Simulation summary

Within r2SCAN on HSE06 geometries, the complex formed by a lattice vacancy and a substitutional Te dopant in diamond cubic Si (charge state +1, total spin 1/2, point group approx. Cs) is found to have a total spin population on the Si atoms of 0.99 electrons and a total spin population on the Te atoms of 0.01 electrons.